According to SCAN+rVV10, Cs2K3ClI4 [Immm] (remark: doubtful: it includes the strain energy of another functional's geometry) has a mixing energy relative to Cs5ClI4 and K5ClI4 in the Immm structure of 17.36 meV/atom.